First-principles data

1. Ba2Hf3O8 [C2/m], (100) surface: r2SCAN meta-GGA surface formation energy 0.65 J/m²
2. Nb$_{5}$Mo$_{5}$Si$_{6}$ [#8], (31$\bar{2}$) face: r2SCAN meta-GGA surface formation energy 2.50 J/m²
3. Fe$_{3}$Ni$_{6}$Ga [#11], (100) face: r2SCAN meta-GGA surface formation energy 2.16 J/m²
4. LaPm2Si4 [Immm], (100) surface: r2SCAN meta-GGA surface formation energy 1.00 J/m²
5. Ba8CdZn15O24 [Fmm2], (110) surface: r2SCAN meta-GGA surface formation energy 1.11 J/m²
6. ordered Ta$_{0.75}$Nb$_{0.25}$C [#65], (010) face: r2SCAN meta-GGA surface formation energy 1.61 J/m²
7. RuGe$_{2}$ [#12], (20$\bar{1}$) face: RPBE surface formation energy 0.79 J/m²
8. Mn$_{15}$Ni$_{16}$Bi [#225], (111) face: r2SCAN meta-GGA surface formation energy 1.84 J/m²
9. Sc$_{2}$Fe$_{3}$Al [#194], (10$\bar{1}$2) face: r2SCAN meta-GGA surface formation energy 1.85 J/m²
10. Ti3AlC2 [P63/mmc], (20-21) surface: r2SCAN meta-GGA surface formation energy 2.25 J/m²
11. BaLa2MgO5 [Immm], (110) surface: r2SCAN meta-GGA surface formation energy 0.97 J/m²
12. L21 ThAu$_{2}$In, (211) face: r²SCAN+rVV10 surface formation energy 1.30 J/m²
13. Ag$_{2}$In$_{3}$ [#164], (01$\bar{1}$1) face: r2SCAN meta-GGA (remark: perhaps lowered by a distortion) surface formation energy 0.49 J/m²
14. Zr$_{8}$C$_{3}$N$_{2}$ [#12], (111) face: r2SCAN meta-GGA surface formation energy 2.13 J/m²
15. PbPtS [#198], (110) face: r2SCAN meta-GGA surface formation energy 0.71 J/m²
16. VCoSi [Pnma], (210) surface: r2SCAN meta-GGA surface formation energy 2.49 J/m²
17. SrLaScO4 [Cmc21], (001) surface: r2SCAN meta-GGA (remark: may be polar) surface formation energy 2.54 J/m²
18. sodalite-type tetracalcium trialuminate, (110) face: r²SCAN+rVV10 (remark: may be polar) surface formation energy 1.74 J/m²
19. KTe$_{2}$F$_{9}$ [#2], (11$\bar{1}$) face: r²SCAN+rVV10 surface formation energy 0.24 J/m²
20. AgMg$_{2}$AlS$_{4}$ [#31], (110) face: r²SCAN+rVV10 surface formation energy 0.60 J/m²
21. Sr2CrTaO6 [Fm-3m], (100) surface: r²SCAN+U surface formation energy 1.40 J/m²
22. W2Ni3Si [P63/mmc], (0001) surface: r2SCAN meta-GGA surface formation energy 3.06 J/m²
23. ScTe (scandium monotelluride) [#194], (10$\bar{1}$0) face: r2SCAN meta-GGA surface formation energy 0.56 J/m²
24. As$_{2}$TeS$_{6}$ [#12], (11$\bar{2}$) face: r²SCAN+D4 (remark: perhaps lowered by a distortion) surface formation energy 0.20 J/m²
25. La2ZnO4 [Pnma], (110) surface: r2SCAN meta-GGA surface formation energy 0.80 J/m²
26. ScNi4Au [F-43m], (100) surface: r2SCAN meta-GGA surface formation energy 2.11 J/m²
27. MgRh7 [Fm-3m], (110) surface: r2SCAN meta-GGA surface formation energy 2.39 J/m²
28. Hf2GaSi [P21/m], (011) surface: r2SCAN meta-GGA surface formation energy 2.01 J/m²
29. KTmBr$_{4}$ [#15], (100) face: r²SCAN+rVV10 surface formation energy 0.10 J/m²
30. half-Heusler LiBeSb [#216], (111) face: r²SCAN+rVV10 surface formation energy 0.83 J/m²
31. GaZr$_{3}$Te$_{3}$ [#11], (001) face: GGA-PBEsol surface formation energy 0.32 J/m²
32. beta-Ti3Au [Pm-3n], (211) surface: r2SCAN meta-GGA surface formation energy 2.15 J/m²